Calculated properties

[HISS] SiO2/Si(001) interface (model 4), Si dangling bond (backed by three Si, a centre of the Pb family) near the interface, 1.3 Å into the Si from interface 1 (remark: one site in one model; the same calculation in HSE06 failed its lab check): transition level above valence band of Si (0/-1) = 1.34 eV